DFT results

[r2SCAN] Ta3NbC3Si (space group Immm): average volume per atom = 12.6 Å³ per atom